According to DFT-r2SCAN, Ca2NiZn2 (space group Ibam) has an average volume of calcium atoms by Bader partitioning of 16.3 Å^3, an average volume of nickel atoms by Bader partitioning of 19.4 Å^3 and an average volume of zinc atoms by Bader partitioning of 33.2 Å^3.

At the DFT-r2SCAN level, FeNiP (space group I-4m2, tetragonal) shows an average volume of iron atoms by Bader partitioning of 10.6 Å^3, an average volume of nickel atoms by Bader partitioning of 11.3 Å^3 and an average volume of phosphorus atoms by Bader partitioning of 14.4 Å^3.

At the DFT-r2SCAN level, Rh3CuZn4 (space group I4/mmm, tetragonal) shows an average volume of rhodium atoms by Bader partitioning of 16.4 Å^3, an average volume of copper atoms by Bader partitioning of 12.2 Å^3 and an average volume of zinc atoms by Bader partitioning of 10.8 Å^3.

According to DFT-r2SCAN, RbLaF4 (space group P4/mmm, tetragonal) has an average volume of rubidium atoms by Bader partitioning of 24.6 Å^3, an average volume of lanthanum atoms by Bader partitioning of 18.3 Å^3 and an average volume of fluorine atoms by Bader partitioning of 15.7 Å^3.